Computed values

1. polar orthorhombic (Pca21) ZrO2 with Ba on 3.12% of the cation sites and Mo on 3.12% of the cation sites, stress-free, one quasi-random Zr30BaMoO64 cell, uniform polarization reversal with oxygen crossing the cation planes, through Pbcm: r2SCAN+rVV10 mean anion displacement between the two polarization states, relative to the cations 0.713 angstrom, anion effective charge Z_eff averaged over its displacement -2.03 e
2. Sc-doped polar orthorhombic Hf0.5Zr0.5O2 (Pca2₁) with Sc on 12.5% of cation sites and charge-compensating vacancies on 3.12% of O sites, (111) film at +2% biaxial strain, one quasi-random Hf14Zr14Sc4O62 cell, uniform polarization reversal with the polar and spacer layers swapping roles: r2SCAN+rVV10 (remark: the polar phase is strongly distorted) mean anion displacement between the two polarization states, relative to the cations 0.390 angstrom, anion effective charge Z_eff averaged over its displacement -1.95 e
3. polar orthorhombic (Pca21) Hf0.5Zr0.5O2 with Er on 6.25% of the cation sites and compensating vacancies on 1.56% of the O sites, (001) film at 0% biaxial strain, one quasi-random Hf15Zr15Er2O63 cell, uniform polarization reversal with oxygen crossing the cation planes, through Pbcm: r2SCAN+rVV10 mean anion displacement between the two polarization states, relative to the cations 0.706 angstrom, anion effective charge Z_eff averaged over its displacement -2.02 e
4. HfO2 in the polar orthorhombic (Pca2₁) phase with anion-site N (3.12%) and compensating vacancies on 1.56% of the O sites, (001) film at 0% biaxial strain, Hf32O61N2 cell, uniform polarization reversal with the polar and spacer layers swapping roles: r2SCAN+rVV10 mean anion displacement between the two polarization states, relative to the cations 0.554 angstrom, anion effective charge Z_eff averaged over its displacement -1.98 e
5. polar orthorhombic (Pca21) HfO2 with Y on 12.5% of the cation sites and W on 6.25% of the cation sites, stress-free, one quasi-random Hf26Y4W2O64 cell, uniform polarization reversal with oxygen crossing the cation planes, through Pbcm: r2SCAN+rVV10 mean anion displacement between the two polarization states, relative to the cations 0.728 angstrom, anion effective charge Z_eff averaged over its displacement -2.05 e
6. Ga-doped polar orthorhombic Hf0.5Zr0.5O2 (Pca2₁) with Ga on 12.5% of cation sites and charge-compensating vacancies on 3.12% of O sites, (001) film at -2% biaxial strain, one quasi-random Hf14Zr14Ga4O62 cell, uniform polarization reversal with oxygen crossing the cation planes, through Pbcm: r2SCAN+rVV10 (remark: includes an atom's hop to another site) mean anion displacement between the two polarization states, relative to the cations 0.793 angstrom, anion effective charge Z_eff averaged over its displacement -1.98 e
7. polar orthorhombic (Pca21) Hf0.5Zr0.5O2 with La on 3.12% of the cation sites and P on 3.12% of the cation sites, stress-free, one quasi-random Hf15Zr15LaPO64 cell, uniform polarization reversal with oxygen crossing the cation planes, through Pbcm: r2SCAN+rVV10 mean anion displacement between the two polarization states, relative to the cations 0.755 angstrom, anion effective charge Z_eff averaged over its displacement -2.05 e
8. La-doped polar orthorhombic ZrO2 (Pca2₁) with La on 6.25% of cation sites and charge-compensating vacancies on 1.56% of O sites, (001) film at 0% biaxial strain, one quasi-random Zr30La2O63 cell, uniform polarization reversal with oxygen crossing the cation planes, through Pbcm: r2SCAN+rVV10 mean anion displacement between the two polarization states, relative to the cations 0.709 angstrom, anion effective charge Z_eff averaged over its displacement -2.02 e
9. wurtzite Zn0.67Mg0.33O with Li on 8.33% of the cation sites and compensating vacancies on 4.17% of the O sites, stress-free, one quasi-random Zn28Mg16Li4O46 cell, uniform polarization reversal through the layered hexagonal structure: r2SCAN+rVV10 mean anion displacement between the two polarization states, relative to the cations 1.128 angstrom, anion effective charge Z_eff averaged over its displacement -2.01 e
10. polar orthorhombic (Pca21) ZrO2, (011) film at -3% biaxial strain, uniform polarization reversal with oxygen crossing the cation planes, through Pbcm: r2SCAN+rVV10 mean anion displacement between the two polarization states, relative to the cations 0.659 angstrom, anion effective charge Z_eff averaged over its displacement -1.99 e
11. polar orthorhombic (Pca21) HfO2 with Al on 6.25% of the cation sites and H on 3.12% of the anion sites, stress-free, one quasi-random Hf30Al2O62H2 cell, uniform polarization reversal with the polar and spacer layers swapping roles: r2SCAN+rVV10 mean anion displacement between the two polarization states, relative to the cations 0.506 angstrom, anion effective charge Z_eff averaged over its displacement -1.92 e
12. wurtzite ZnO containing 8.33 at.% beryllium relative to total cations, (0001) film at 0% biaxial strain, one quasi-random Zn44Be4O48 cell, uniform polarization reversal through the layered hexagonal structure: r2SCAN+rVV10 mean anion displacement between the two polarization states, relative to the cations 1.235 angstrom, anion effective charge Z_eff averaged over its displacement -1.99 e